Zr4NbGa3 in No. 140 / DFT (r2SCAN) / mass per unit volume: 7.17 g/cc / decomposition energy ΔE_d (compound minus competing phases): 1 meV per atom / energy of cohesion: 5.29 eV/atom / electronic DOS g(E_F): 0.64 per eV per atom
ordered Ta0.6Nb0.4 in No. 139 / optB86b-vdW / mass per unit volume: 13.57 g/cc / decomposition energy ΔE_d (compound minus competing phases): 4 meV per atom / electronic DOS g(E_F): 1.38 per eV per atom
ScTaN2 in No. 194 / DFT (r2SCAN) / mass per unit volume: 9.84 g/cc / decomposition energy ΔE_d (compound minus competing phases): -77 meV per atom / energy of cohesion: 7.23 eV/atom / electronic DOS g(E_F): 0.01 per eV per atom
Ba2NiIr in No. 160 / DFT (r2SCAN) / mass per unit volume: 6.40 g/cc / decomposition energy ΔE_d (compound minus competing phases): 6 meV per atom / energy of cohesion: 4.15 eV/atom / electronic DOS g(E_F): 0.34 per eV per atom
Mg2NbN3 in C2/c / r2SCAN+rVV10 / mass per unit volume: 4.17 g/cc / decomposition energy ΔE_d (compound minus competing phases): -151 meV per atom / energy of cohesion: 5.41 eV/atom
ScTeI in No. 59 / rev-vdW-DF2 / mass per unit volume: 4.99 g/cc / decomposition energy ΔE_d (compound minus competing phases): 7 meV per atom
La6Sn3O2 in No. 65 / r2SCAN+rVV10 / mass per unit volume: 6.13 g/cc / decomposition energy ΔE_d (compound minus competing phases): 165 meV per atom / energy of cohesion: 5.36 eV/atom / electronic DOS g(E_F): 0.55 per eV per atom
KYMnWO6 in No. 4 / DFT (r2SCAN) / mass per unit volume: 6.16 g/cc / decomposition energy ΔE_d (compound minus competing phases): 20 meV per atom / energy of cohesion: 6.01 eV/atom
Sc2GeTe4 in No. 166 / r2SCAN+rVV10 / mass per unit volume: 5.49 g/cc / decomposition energy ΔE_d (compound minus competing phases): 76 meV per atom / energy of cohesion: 4.19 eV/atom
Li2Pd5Si in No. 55 / DFT (r2SCAN) / mass per unit volume: 8.83 g/cc / decomposition energy ΔE_d (compound minus competing phases): -52 meV per atom / energy of cohesion: 4.12 eV/atom / electronic DOS g(E_F): 0.30 per eV per atom
InGe2SbTe5 in No. 156 / r2SCAN+rVV10 / mass per unit volume: 6.33 g/cc / decomposition energy ΔE_d (compound minus competing phases): 48 meV per atom / energy of cohesion: 3.04 eV/atom / electronic DOS g(E_F): 0.33 per eV per atom [expt.: InGe2SbTe5 (trigonal, P-3m1): density 6.4356 g/cm³ (X-ray density from lattice parameters)]
ZrAsS in No. 71 / r2SCAN+rVV10 / mass per unit volume: 5.72 g/cc / decomposition energy ΔE_d (compound minus competing phases): -55 meV per atom / energy of cohesion: 5.48 eV/atom / electronic DOS g(E_F): 0.19 per eV per atom
Y4PbS2 in Cmcm / r2SCAN+rVV10 / mass per unit volume: 5.95 g/cc / decomposition energy ΔE_d (compound minus competing phases): 29 meV per atom / energy of cohesion: 5.39 eV/atom / electronic DOS g(E_F): 0.78 per eV per atom
AgZnInS3 in No. 8 / DFT (r2SCAN) / mass per unit volume: 4.66 g/cc / decomposition energy ΔE_d (compound minus competing phases): 21 meV per atom / energy of cohesion: 3.28 eV/atom
NiCoTe2 in No. 164 / DFT (r2SCAN) / mass per unit volume: 8.32 g/cc / decomposition energy ΔE_d (compound minus competing phases): 114 meV per atom / energy of cohesion: 3.55 eV/atom / electronic DOS g(E_F): 0.74 per eV per atom
Mg4Ir7As6 in Im-3m / DFT (r2SCAN) / mass per unit volume: 11.75 g/cc / decomposition energy ΔE_d (compound minus competing phases): 6 meV per atom / energy of cohesion: 4.85 eV/atom / electronic DOS g(E_F): 0.35 per eV per atom